Computed values

[HSE12s] Ni2PtIrGe2 in P4mm, #99: average DOS within approximately ±0.2 eV of the Fermi level = 0.353 states/eV per atom